First-principles data

compound	case	functional	remark	Sc solution energy with bixbyite Sc2O3 as source and monoclinic ZrO2 as sink [eV per Sc]	magnitude of the dopant-induced change in the vacuum potential step across the slab [eV]
freestanding (001)-oriented monoclinic ZrO2 (P21/c) thin film with a thickness of 6 cation layers	(2×1) slab cell, clean, 2 Sc-for-Zr substitution and 1 V_O per 54 Å² surface unit cell, dopants at the slab centre	PBEsol on r2SCAN+rVV10 geometries	not checked against measurements; the doped film is only metastable; includes a rearrangement of a face	0.607	0.24